Compound & Space group & Case & Functional & Remark & Result \\
\hline
HfZr4WN6 & P3m1 & - & r2SCAN & - & electronic density of states near the Fermi level (within about 0.4 eV) 0.335 states/eV per atom \\
PbSi2Ge3 & P3m1 & - & PBEsol & - & electronic density of states near the Fermi level (within about 0.4 eV) 0.226 states/eV per atom; Voigt–Reuss–Hill shear modulus 27.59 GPa; Hill-averaged Young's modulus 72.05 GPa; elastic stiffness constant C$_{11}$ 98.66 GPa; elastic stiffness constant C$_{12}$ 45.05 GPa; elastic stiffness constant C$_{13}$ 39.34 GPa \\
Ga$_{4}$AlP$_{2}$Bi$_{3}$ & Cm & - & HSE12s & - & electronic density of states near the Fermi level (within about 0.4 eV) 0.022 states/eV per atom \\
AlB2-type vanadium diboride & - & - & PBEsol+SOC & - & electronic density of states near the Fermi level (within about 0.4 eV) 0.403 states/eV per atom \\
Sc$_{6}$Ir$_{3}$RuTl$_{2}$ & I4mm & - & SG4 & - & electronic density of states near the Fermi level (within about 0.4 eV) 0.414 states/eV per atom; ΔH$_{mix}$ relative to Sc$_{3}$Ru$_{2}$Tl (P4/mmm) and Sc$_{3}$Ir$_{2}$Tl (P4/mmm) -10.72 meV/atom \\
Ca4Cu4SbAs3 & I4mm & at 20 GPa & PBEsol & - & electronic density of states near the Fermi level (within about 0.4 eV) 0.151 states/eV per atom \\
HgSbP & Cm & - & r2SCAN+D3(BJ) & - & electronic density of states near the Fermi level (within about 0.4 eV) 0.135 states/eV per atom; maximum phonon frequency at Γ (simulation cell) 353.0 cm^-1 \\
La5PdSn2 & I4/mmm & - & vdW-DF-C09 & - & electronic density of states near the Fermi level (within about 0.4 eV) 1.030 states/eV per atom \\
SrAgIBr$_{5}$ & P1 & - & r2SCAN & - & electronic density of states near the Fermi level (within about 0.4 eV) 0.315 states/eV per atom \\
L12-ordered PtFe$_{3}$ & - & - & HSE06 & doubtful: the run may have ended in a false, metastable or unconverged electronic or spin state & electronic density of states near the Fermi level (within about 0.4 eV) 0.633 states/eV per atom; spin polarization around the Fermi energy -73.21 %; maximum phonon frequency at Γ (simulation cell) 246.2 cm^-1 \\
Nb$_{2}$S & P4/nmm & - & rev-vdW-DF2 & - & electronic density of states near the Fermi level (within about 0.4 eV) 0.603 states/eV per atom \\
WNb & P21/m & - & LDA & - & electronic density of states near the Fermi level (within about 0.4 eV) 0.715 states/eV per atom \\